Computed values

KHO in P21/c, neutral Cu interstitial, 24-atom cell by PBEsol (remark: doubtful: the cell isn't fully relaxed) -> net spin moment of the cell 0.958 μB, largest spin moment on one atom 0.130 μB
Al₄As₃CdSbSe in Pm, no. 6 by HSE06 -> computed band gap 1.58 eV
OTi₃Zn₂ in P4₁32, no. 213, (001) face, 6.7 Å film by HISS -> density of states within about 0.2 eV of the Fermi level 0.419 states/eV per atom
Al₄Ni₃Ru in P4/mmm, no. 123, (110) face, 8.3 Å film by PBEsol -> work function 4.85 eV
Cs2SrSn2S4 in C2/m, Tl substituting for Sn, 1 in 6 by r2SCAN -> substitution energy 0.38 eV
CaSn₂Te₃, (001) surface slab, about 13 Å thick ({110} on the underlying cubic axes), with Se for the outermost Te by PBEsol -> ionization energy 5.15 eV
AuRhV₃ in I4mm, no. 107, Co substituting for Rh, 1 in 5 by PBEsol -> density of states within about 0.4 eV of the Fermi level 0.925 states/eV per atom
InGa5TeSe5 in Cm by r2SCAN+D3(BJ) -> mean distance from Se to its 3 nearest neighbours 2.495 Å
MnZr₄ in I4/m, no. 87, (100) face, 11.7 Å film by MACE-MPA-0 (machine-learned potential) -> surface energy 1.70 J/m2
MoV in Fd3̄m, no. 227, neutral vacancy on the vanadium sublattice, 32-atom cell by LDA -> density of states within about 0.4 eV of the Fermi level 0.938 states/eV per atom
CoScSi₂Zr in C2/m, no. 12, (001) face, 8.2 Å film by HSEsol -> work function 3.47 eV
CrN₇Zr₆ in R3̄m, no. 166, neutral Cr-on-Zr antisite (site 3 of 3), 42-atom cell by HSE06 -> density of states within about 0.4 eV of the Fermi level 0.240 states/eV per atom, spin polarisation near the Fermi level -5.05 %, largest spin moment on one atom 2.600 μB
Zr2TiRh3 in Immm, (001) surface, 21.9 Å film by r2SCAN -> surface energy 1.61 J/m2
TaS2 in R-3m, V substituting for Ta, 1 in 8 by r2SCAN+D3(BJ) (remark: doubtful) -> net spin moment of the cell 2.756 μB
Ge₂SiSn₃ in I4̄m2, no. 119, (100) face, 8.6 Å film, hydrogen-capped by r2SCAN -> electron affinity 3.53 eV
Ge₃Pu in Pm3̄m, no. 221, (111) face, 9.7 Å film by PBEsol (remark: not the ground state) -> surface energy 1.03 J/m2
beta-MgMoO₄, Ta substituting for Mo (site 2 of 2), 1 in 4 by DD-RSH-CAM -> computed gap between filled and empty levels 3.563 eV, net spin moment of the cell 1 μB, largest spin moment on one atom 0.540 μB
NTaW in P4/nmm, no. 129 by PBEsol -> density of states within about 0.4 eV of the Fermi level 0.272 states/eV per atom, shear modulus (Hill average) 191.9 GPa, Young's modulus (Hill average) 485.5 GPa, elastic constant C11 606.2 GPa, elastic constant C12 233.9 GPa, elastic constant C13 206.9 GPa
La8Ge5Bi in I-4, neutral Ge vacancy (site 1 of 2), 28-atom cell by r2SCAN -> mean outward shift of the defect site's first shell of neighbours 0.067 Å, largest shift of a host atom 0.133 Å
Co₄Rh in I4/mmm, no. 139 by r2SCAN -> bulk modulus 208 GPa
Mn₃Nb₂Rh in P6₃/mmc, no. 194, neutral Nb-on-Rh antisite, 36-atom cell by HSE12s -> density of states within about 0.4 eV of the Fermi level 0.721 states/eV per atom
Si₆TaTi₂ in C222, no. 21, vanadium substituting for Ta, 1 in 4 by HSE06 -> density of states within about 0.4 eV of the Fermi level 0.248 states/eV per atom
BaCa₂In₂Mg₂ in R3̄m, no. 166 by AM05 (remark: doubtful: it includes the strain energy of another functional's geometry) -> formation energy -0.30 eV/atom
ordered ZnSnAs₀.₂₅P₁.₂₅Sb₀.₅ in P1, no. 1 by SevenNet-0 (machine-learned potential) -> bulk modulus 55 GPa
Nb2MnSi2 in P4/mbm, Al substituting for Si, 1 in 12 by r2SCAN (remark: not the ground state) -> density of states within about 0.4 eV of the Fermi level 0.393 states/eV per atom, spin polarisation near the Fermi level 30.76 %, net spin moment of the cell 17.74 μB, largest spin moment on one atom 3.483 μB
Al₃Ca₂MgPt₄ in P4̄m2, no. 115, Ag substituting for Mg, 1 in 4 by r2SCAN -> substitution energy 1.04 eV
Pt2Ni3 in I4/mmm, Ga substituting for Pt, 1 in 10 by LDA (remark: doubtful: it includes the strain energy of another functional's geometry) -> substitution energy -1.36 eV
InP, Bi substituting for In, 1 in 16 by PET-OMat-S (machine-learned potential) -> substitution energy 1.56 eV
ordered PtGe₀.₅Sn₀.₅ in Pmmn, no. 59 by PBEsol -> bulk modulus 156 GPa
Ca₃LaMg₄ in P4/mmm, no. 123, (110) face, 13.8 Å film by HSE06 -> computed band gap 0.00 eV
ordered In₀.₂Al₀.₈P in I4̄, no. 82, (100) face, 17.5 Å film by r2SCAN+D3(BJ)-ATM -> surface energy 1.84 J/m2
F₈MgO₂V₂ in C2/m, no. 12, two-dimensional crystal, 3 layers by r2SCAN+rVV10 -> computed smallest direct gap 3.785 eV